Simulation summary

With r²SCAN ΔSCF on HSE06+D3(BJ) geometries, we obtain for an O atom (bonded to 4 Hf at 2.02 to 2.71 Å; 2.3 Å from the defect's centre; 4.8 Å into the amorphous HfO2 from the interface) at an O vacancy (charge 0; 5.2 Å into the amorphous HfO2 from the interface) in a stack of amorphous HfO2 on monolayer WS2 (remark: atoms' shifts narrowly missed their lab check; one small model of the interface) an O 1s core-level shift relative to the same atom in the defect-free structure of 0.06 eV. With DD-PBE0 on HSE06 geometries, we obtain for the B_Mg–Sc_Mg center in B1 MgO (charge +1, spin 1/2, about Cs symmetry, nucleus: O with 5 Mg at 1.97 to 2.05 Å, 2.77 Å from the atom with the most spin) a ¹⁷O hyperfine coupling (Axx + Ayy + Azz)/3 of -39.6 MHz, a ¹⁷O anisotropic HFCC A_aniso (A∥ = A_iso + 2A_aniso) of -4.68 MHz, a ¹⁷O quadrupolar coupling constant CQ of 1.61 MHz and a Voronoi spin population of the atom of 0.041 electrons. With optB88-vdW//rev-vdW-DF2, we obtain for MoOCl4 adsorbed on Mo(110) precovered with 14.3 Al per nm² (1.12 nm² cell) (remark: the same calculation in rev-vdW-DF2 missed its lab check on clean surfaces; it may split as it lands; an adsorbed state may be short-lived; the clean surface was searched harder than the layer) a ΔΔE_ads vs. clean surface (positive = weaker binding) of 1.69 eV. Calculations on the reactant complex of the gas-phase ligand exchange Cu(acac)2 + Al(C2H5)3 → Cu(C2H5)(acac) + Al(C2H5)2(acac) (doublet; acac: acetylacetonate) with ωB97X-D3(BJ) yield an entropy difference ΔS vs. free reactants (298 K, 1 bar) of -199.1 J/(mol K), a Hirshfeld partial charge summed over the first reactant's atoms of 0.35 e and a spin density summed over the first reactant's atoms of 1.00. Calculations on the reaction Ru(acac)* → Ru(CH3C(O)CHC(CH2)O)* + H* on Al/Ru-terminated RuAl(110) (acac: acetylacetonate) with rev-vdW-DF2 (remark: this method missed its lab check) yield a reaction barrier measured from the adsorbed reactant of 0.27 eV. With RPBE//rev-vdW-DF2, we obtain for the reaction NiCp(NO)* → Ni(Cp)* + NO* on Ni/Si-terminated NiSi(111) precovered with 2.6 N(CH3)2 per nm² (surface cell area 1.16 nm²) (remark: the layer rearranges into a higher form than its reference, and a lower one may exist) an apparent activation barrier, referenced to the gas-phase reactant of 0.88 eV and a transition-state destabilisation relative to the clean surface, both energies referenced to the gas (positive = less stable) of 1.90 eV. Calculations on rs-GaN with 16.7 cation% Mg and 16.7 cation% Sn (0 GPa, Ga32Mg8Sn8N48 quasirandom supercell, single configuration) with r2SCAN (remark: not checked against measurements) yield an a of 4.311 angstrom. With r²SCAN molecular dynamics, we obtain for the recoil ejection of H2O from the surface of hydroxylated monoclinic HfO2(-111) (2.3 terminal and 2.3 bridging OH per nm²) with 0.8 HCl per nm² added (COM kick to H2O along the outward normal, E_recoil = 1.709 eV, 1 O-Hf bond to slab, group's O at depth 0.59 Å from topmost atom, A_cell = 1.31 nm², T = 0 K, one run) (remark: may be off, as the trajectory didn't conserve energy well) a normal component of the H2O kinetic energy after 13.3 fs of 1.23 eV, a normal component of the H2O kinetic energy after 28.3 fs of 0.79 eV, a normal component of the H2O kinetic energy after 47.8 fs of 0.52 eV, a normal component of the H2O kinetic energy after 70.3 fs of 0.37 eV and a normal component of the H2O kinetic energy after 97.3 fs of 0.30 eV. Calculations on P trapped at a vacancy of Al in tetragonal NbAl3 in I4/mmm (energetically most favorable Al site, P adjacent to 8 Al and 4 Nb, including the cost of creating the vacancy, relative to gas-phase P2 and elemental Al) with PBEsol on rescaled r²SCAN geometries (remark: not checked against measurements) yield a solution energy without ZPE correction of -0.65 eV and an energy of dissolution (r2SCAN ZPVE included) of -0.63 eV. Calculations on N_O with added F near the a-Al2O3/a-InGaZnO4 interface (within non-crystalline InGaZnO4, 0.2 Å from interface no. 1) with TASK (remark: one site in one model; a metastable level in HSE06; its depth differs with its charge; the same calculation in HSE06 missed its lab check) yield an Et − Ev (+1/0), a-InGaZnO4 of 1.16 eV. Calculations on an F atom (bonded to Al of the surface) of the adsorbed product of the step WF6 → WF5* + F* on clean Al(111) surface (surface concentration Γ = 0.91 nm⁻²) with PBEsol ΔSCF on r²SCAN+rVV10 geometries (remark: its lab check passed, but had no case like this; the product may have lower forms) yield a F 1s binding energy (referenced to the Fermi level, calibrated to one measured line) of 683.76 eV. With r²SCAN+rVV10, we obtain for CH4 adsorbed on GaN(10-10), with one F on each top Ga and one H on each top N (coverage 1.01 per nm², intact) a net Bader charge of the adsorbate of 0.02 e and a vacuum energy level shift on adsorption of -0.16 eV. Calculations on Ru_i in rhombohedral BaTiO3 in R3m with HSE06 yield a distance between Ru and its nearest neighbor O in the 0 charge state of 2.06 angstrom. Calculations on CH3CH on Al-terminated Ni2Al3(10-11) with RPBE//rev-vdW-DF2 (remark: the same calculation in rev-vdW-DF2 missed its lab check) yield a formation energy relative to CH4(g) and H2(g) of 1.41 eV. Calculations on the reaction Ta((CH3)3CN)(N(CH3)2)2N* + H* → Ta((CH3)3CN)(N(CH3)2)N* + HN(CH3)2* on N-terminated ε-TaN(10-11) with rev-vdW-DF2 yield a breaking Ta-N bond distance at the TS of 3.36 angstrom, a r(N···H) of the newly forming bond in the transition structure of 1.37 angstrom, a ν‡ (magnitude of the imaginary frequency, fixed slab) of 1068 cm⁻¹, a Q_ads^TS (Bader, net) of -1.22 e and a ZPE(TS) − ZPE(reactant state) of 0.00 eV. Calculations on CH3CHC(ads) on Ir(100) with rev-vdW-DF2 yield a shortest C–Ir bond length between adsorbate and surface of 2.15 angstrom, a longest C-C bond length in the adsorbate of 1.50 angstrom and a r(C–H) within the adsorbate of 1.10 angstrom. With DD-PBE0 on HSE06 geometries, we obtain for Nb_Al in alpha-Al2O3 (charge 0, spin 1, about C3 symmetry, nucleus: O with 3 Al at 1.82 to 1.97 Å and 1 Nb at 2.04 Å, 2.04 Å from the atom with the most spin, mean of 3 alike) a ¹⁷O hyperfine coupling (Axx + Ayy + Azz)/3 of 1.30 MHz, a ¹⁷O anisotropic HFCC A_aniso (A∥ = A_iso + 2A_aniso) of 2.07 MHz, a ¹⁷O quadrupolar coupling constant CQ of 1.98 MHz and a Voronoi spin population of the atom of 0.085 electrons. With r2SCAN, we obtain for Au_Mg in cubic ordered Mg0.25Zn0.75Se in P-43m (ordered phase of the alloy) a distance between Au and its nearest neighbor Se in the 0 charge state of 2.56 angstrom, an Au displacement from the ideal lattice site, charge state 0 of 0.02 angstrom, a distance between Au and its nearest neighbor Se in the -1 charge state of 2.58 angstrom and an Au displacement from the ideal lattice site, charge state -1 of 0.03 angstrom. With r²SCAN+rVV10 on rescaled rev-vdW-DF2 geometries, we obtain for outward diffusion of P at the Si/Ti-terminated C54-TiSi2(131) surface (axes a < b < c, 1.4 P atoms/nm², from its most stable site 2.15 to 4.3 Å deep to that up to 2.15 Å deep) (remark: not checked against measurements; metastable, as a structure with a displaced host atom lies over 1 eV lower; the saddle leads to a state with a displaced host atom; not the effective barrier, as the route passes a lower minimum that would trap the atom) an ETS − EIS without zero-point energy of -0.02 eV. Calculations on an ordered alloy with Ir on 1 of 16 Ru sites in Ru in P6_3/mmc (cell formula Ru15Ir, SG P-6m2, charge 0, tensile axis [0001], other σij = 0) with r2SCAN yield a strain energy at 11% tensile strain of 241.2 meV/atom, a strain energy at 12.5% tensile strain of 294.5 meV/atom and a strain energy at 15% tensile strain of 380.5 meV/atom. With DD-PBE0 on r²SCAN geometries, we obtain for a single interstitial Cd atom in a-Si3N4 (total charge 0, sample mean over the set of cells) (remark: not checked against measurements; a learned potential made the glass; the guest binds to a flaw of the glass in some cells; a lower path may be missing) an Em (10 Å, from lowest-energy site) of 4.98 eV. With ωB97M-V/SMD//B3LYP-D4, we obtain for the sixth intermediate in the aqueous cleavage of the Si-N bond of Si(NHSiH3)(NH2)2-NH2 (a cluster model of silicon nitride) by two HF (3 further explicit waters, etchant at 1 mol/L, its parts already together, associative path; at this point: adduct) a Si–N(leaving group) Wiberg bond index of 0.47, a net atomic charge of the silicon centre from intrinsic atomic orbitals of 1.78 e and an IAO atomic charge on the departing N atom of -0.76 e. With PBEsol, we obtain for polar orthorhombic (Pca21) HfO2 with La on 6.25% of the cation sites and compensating vacancies on 1.56% of the O sites (clamped to the polar phase's (111) plane at +3% biaxial strain, in its own lowest orientation, one quasi-random Hf30La2O63 cell) (remark: not checked against measurements) a calculated VBM–CBM gap (counting any defect levels) of 3.58 eV. With HSE06 on r²SCAN geometries, we obtain for an O atom (bonded to 4 In; 3.87 Å from the defect) at an O vacancy holding two H (charge 0; as two H on metals; the missing O was bonded to 3 In and 1 Ga; nearest metals Ga at 1.8 Å, In at 2.3 Å, In at 2.4 Å, In at 2.5 Å and In at 3.6 Å) in amorphous In-Ga-Zn oxide (In:Ga:Zn = 10:1:1) (remark: such values missed their lab check; a learned potential made the glass; includes a lasting rearrangement of the glass) a ¹⁷O quadrupole coupling constant (C_Q) of -2.85 MHz.